DFT results

DFT (PBEsol) gives FeScO3 in R-3 (remark: doubtful) a harmonic average of the effective mass of holes over crystal directions of 6.206 m_0. r2SCAN+rVV10 predicts that Mo3WS8 in Pmm2 has a harmonic average of the effective mass of holes over crystal directions of 0.728 m_0. DFT (PBEsol) gives RbAsF6 in R-3 (remark: doubtful) a harmonic average of the effective mass of holes over crystal directions of 7.809 m_0. DFT (PBEsol) predicts that In2GaAl2Sb5 in Cm (-4.5% biaxial strain in the (001) plane, other dimensions held) has a harmonic average of the effective mass of holes over crystal directions of 0.131 m_0, an energy difference ΔE with respect to the unstrained lattice of 52.71 meV/atom and a ⟨σ_∥⟩ (tension positive) of -6.388 GPa. DFT (PBEsol) predicts that zinc metasilicate in Ibam (under biaxial strain of -1% in the (100) plane) has a harmonic average of the effective mass of holes over crystal directions of 2.317 m_0, an energy difference ΔE with respect to the unstrained lattice of 0.808 meV/atom and a ⟨σ_∥⟩ (tension positive) of -0.689 GPa. vdW-DF2 predicts that AlGa5P5As in Cm (under biaxial strain of -1% in the (001) plane) has a harmonic average of the effective mass of holes over crystal directions of 0.239 m_0. DFT (r2SCAN) predicts that Bi2Ba2O5 in P2_1/c (under biaxial strain of -1.2% in the (001) plane) has a harmonic average of the effective mass of holes over crystal directions of 1.419 m_0, an energy difference ΔE with respect to the unstrained lattice of 2.233 meV/atom and a ⟨σ_∥⟩ (tension positive) of -1.416 GPa. DFT (PBE) gives AlGaIn4N6 in P3m1 (+1% [11-20] uniaxial strain) a harmonic average of the effective mass of holes over crystal directions of 0.172 m_0. GLLB-SC predicts that InGaN2 in Cm (+1.6% uniaxial strain along [100]) has a harmonic average of the effective mass of holes over crystal directions of 0.266 m_0. TPSS predicts that Ti2Si3C5 in R3m (remark: doubtful) has a harmonic average of the effective mass of holes over crystal directions of 1.489 m_0. GLLB-SC predicts that PbF2 in Fm-3m (at 2.5 GPa) (remark: doubtful) has a harmonic average of the effective mass of holes over crystal directions of 4.816 m_0. vdW-DF-cx predicts that BaCaSn2O6 in P4/mmm (remark: doubtful) has a harmonic average of the effective mass of holes over crystal directions of 1.066 m_0. DFT (PBE) gives CaTiO3 in R-3 (remark: doubtful) a harmonic average of the effective mass of holes over crystal directions of 2.356 m_0. DFT (PBE) predicts that a 2D form of SnPbO2 (under an in-plane biaxial strain of +1.6%) has a harmonic average of the effective mass of holes over crystal directions of 3.714 m_0 and an avg. in-plane σ_2D (tension > 0) of 0.914 N/m. DFT (PBE) gives NbTaY6O14 in C2/m (under biaxial strain of +1.5% in the (010) plane) a harmonic average of the effective mass of holes over crystal directions of 1.730 m_0, an energy difference ΔE with respect to the unstrained lattice of 5.496 meV/atom and a ⟨σ_∥⟩ (tension positive) of 4.521 GPa. DFT (PBE) gives silicon dioxide in I4/mmm (under biaxial strain of +1.5% in the (001) plane) (remark: doubtful) a harmonic average of the effective mass of holes over crystal directions of 1.616 m_0. vdW-DF-cx gives moschelite (HgI) in I4/mmm (at 3 GPa) a harmonic average of the effective mass of holes over crystal directions of 0.350 m_0. DFT (r2SCAN) predicts that InGa2Sb2As in P3m1 (at 6 GPa) has a harmonic average of the effective mass of holes over crystal directions of 0.107 m_0. DFT (PBEsol) gives Ti3SrBa2O9 in Cmmm (-0.8% [100] uniaxial strain) (remark: doubtful) a harmonic average of the effective mass of holes over crystal directions of 1.112 m_0. PW91 gives Hf2Zr2S3Se5 in P3m1 (+3% biaxial strain in the (0001) plane) a harmonic average of the effective mass of holes over crystal directions of 0.530 m_0. DFT (PBE) gives Sn3Si5 in C2/c (-3.6% strain along the [100] axis, no transverse cell relaxation) a harmonic average of the effective mass of holes over crystal directions of 0.147 m_0, an energy difference ΔE with respect to the unstrained lattice of 13.77 meV/atom and an axial stress under uniaxial loading (tensile positive) of -4.890 GPa. DFT (PBEsol) predicts that TiCe2O6 in P-3m1 (remark: doubtful) has a harmonic average of the effective mass of holes over crystal directions of 1.007 m_0. DFT (PBEsol) predicts that GaAl6Sb7 in I-4m2 (+1% biaxial strain in the (001) plane, other dimensions held) has a harmonic average of the effective mass of holes over crystal directions of 0.140 m_0, an energy difference ΔE with respect to the unstrained lattice of 2.108 meV/atom and a ⟨σ_∥⟩ (tension positive) of 1.155 GPa. GLLB-SC gives TlCsF3 in Fm-3m a harmonic average of the effective mass of holes over crystal directions of 1.011 m_0. DFT-LDA gives NaBiO2 in C2/m a harmonic average of the effective mass of holes over crystal directions of 3.603 m_0 and a ΔE relative to P4mm of -41.70 meV/atom. rev-vdW-DF2 gives SnGeSe2 in Pmc21 a harmonic average of the effective mass of holes over crystal directions of 0.391 m_0. DFT-LDA gives AlGa2In2N5 in R3m (remark: doubtful) a harmonic average of the effective mass of holes over crystal directions of 0.651 m_0. GLLB-SC gives SiGe5N8 in Pm (remark: doubtful) a harmonic average of the effective mass of holes over crystal directions of 5.429 m_0. r2SCAN+D3(BJ) predicts that Sb4SeTe5 in Cm has a harmonic average of the effective mass of holes over crystal directions of 0.170 m_0. DFT (r2SCAN) predicts that Zr3HfO8 in Amm2 (-3% biaxial strain parallel to (001), zero out-of-plane strain) has a harmonic average of the effective mass of holes over crystal directions of 1.103 m_0, an energy difference ΔE with respect to the unstrained lattice of 42.84 meV/atom and a ⟨σ_∥⟩ (tension positive) of -21.18 GPa. DFT (PBE) gives rock-salt SrTe in Fm-3m (+0.8% biaxial strain in the (001) plane) a harmonic average of the effective mass of holes over crystal directions of 0.350 m_0, an energy difference ΔE with respect to the unstrained lattice of 1.828 meV/atom and a ⟨σ_∥⟩ (tension positive) of 0.657 GPa. DFT (PBEsol) predicts that delafossite RhCuO2 in R-3m has a harmonic average of the effective mass of holes over crystal directions of 1.952 m_0.